Calculated properties

- SiH₂I₂* → SiHI₂* + H* on the Si-terminated Mo₅Si₃(110) surface: rev-vdW-DF2 (remark: it probably has a faster way to split; further bonds break past the saddle) Si-H bond length in the transition state (breaking bond) 1.99 angstrom, rigid-slab imaginary frequency at the first-order saddle point, given as a positive number 716 1/cm, Q_ads^TS (Bader, net) -0.71 e, ΔE_ZPE‡ for the forward reaction -0.12 eV
- surface reaction SiH₂I₂* → SiHI₂* + H* on silicon-terminated Mo₃Si(110) precovered with 3.0 CO/nm², slab area 1.35 × 10⁻¹⁴ cm² per cell: rev-vdW-DF2 Si-H bond length in the transition state (breaking bond) 2.18 angstrom, rigid-slab imaginary frequency at the first-order saddle point, given as a positive number 560 1/cm, Q_ads^TS (Bader, net) -0.49 e, ΔE_ZPE‡ for the forward reaction -0.06 eV
- surface reaction Si₃H₈* → SiH₃SiHSiH₃* + H* on silicon-terminated NbSi₂(10-12) precovered with 7.8 CH₃O/nm², slab area 1.53 × 10⁻¹⁴ cm² per cell: rev-vdW-DF2 (remark: the surface itself rearranges; the barrier may be too low, as DFT didn't follow the whole path) Si-H bond length in the transition state (breaking bond) 2.04 angstrom, rigid-slab imaginary frequency at the first-order saddle point, given as a positive number 526 1/cm, Q_ads^TS (Bader, net) -0.58 e, ΔE_ZPE‡ for the forward reaction -0.10 eV
- H elimination from adsorbed SiH₃N(CH₃)₂ to adsorbed SiH₂N(CH₃)₂ on Si-terminated CoSi₂(111) carrying 4.0 Cp/nm², slab area 1.49 × 10⁻¹⁴ cm² per cell: rev-vdW-DF2 (remark: the layer has a lower arrangement that the search missed; the saddle has no imaginary mode on a rigid slab; the layer rearranges into a higher form than its reference, and a lower one may exist) Si-H bond length in the transition state (breaking bond) 2.61 angstrom, Q_ads^TS (Bader, net) -0.39 e, ΔE_ZPE‡ for the forward reaction -0.07 eV
- Si₂H₆* dissociation into SiH₃SiH₂* and H* on Si-terminated TaSi₂(10-12) with 7.9 preadsorbed Br atoms per nm², slab area 1.53 × 10⁻¹⁴ cm² per cell: rev-vdW-DF2 (remark: the layer has a lower arrangement that the search missed; the saddle has no imaginary mode on a rigid slab; the surface itself rearranges; the layer rearranges into a higher form than its reference, and a lower one may exist; may include a further rebuilding of the surface; DFT didn't follow the whole path) Si-H bond length in the transition state (breaking bond) 1.59 angstrom, Q_ads^TS (Bader, net) -0.05 e, ΔE_ZPE‡ for the forward reaction -0.01 eV
- reaction Si₂H₆* → SiH₃SiH₂* + H* on Si-terminated tetragonal WSi₂(112) precovered with 4.0 N(CH₃)₂ per nm², slab area 1.24 × 10⁻¹⁴ cm² per cell: rev-vdW-DF2 Si-H bond length in the transition state (breaking bond) 1.77 angstrom, rigid-slab imaginary frequency at the first-order saddle point, given as a positive number 145 1/cm, Q_ads^TS (Bader, net) -0.40 e, ΔE_ZPE‡ for the forward reaction -0.06 eV